Simulation summary

dimerized Si(100)-(2×1) with one terminal Si-H bond per dimer atom, etch step (*Si)2(*SiH)SiF + HF(g) + H2O(g) → (*Si)(*SiH)SiF2 + *SiH + H2O(g) (HF breaking the Si-Si back bond, with H2O as the proton's relay; biaxially strained by +2%), simulation cell of 1.23 nm² | r2SCAN+rVV10 (remark: the saddle covers only part of the step) | ZPE correction to the activation energy from the adsorbed state: -0.04 eV | change in zero-point energy from the separated reactants to the transition state: 0.12 eV